First-principles data

Crystal; Symmetry; Functional; Remark; Energy of mixing from Nb2TiVO8 and Nb2TiVS8 in the Cmmm structure [meV/atom]
Nb2TiVS6O2; C2/m; AM05; doubtful: it includes the strain energy of another functional's geometry; 105.4